We ran r2SCAN+rVV10//rev-vdW-DF2 on the reaction Ir(C2H4)2(Cp)* + O* → Ir(C2H4)2* + cyclo[CH(O)CHCHCHCH]* on Ir(211) (remark: the same calculation in rev-vdW-DF2 missed its lab check; an adsorbate's ring lies on the surface, and has nearly left its metal; the barrier may be far too high, as the path may not begin at the reactant's lowest pose; only an estimate, as no saddle converged) and found that its E$_{act}$ vs. separately adsorbed reactants is 2.62 eV.

We ran r2SCAN+rVV10 on a Co atom (bonded to 7 C) of intact adsorbed CoCp(CO)2 on fluorinated ($\bar{1}$11) surface of monoclinic HfO$_{2}$ with 18.3 F atoms per nm² (surface concentration Γ = 0.76 nm⁻²) (remark: the surface is metastable, as it has a lower form; a bond of the surface opens) and found that its min. Co-C bond distance is 1.67 Å, its longest Co-C bond distance is 2.09 Å and its height z (z = 0 at the top heavy atom of the adsorbate-free surface) is 2.3 Å.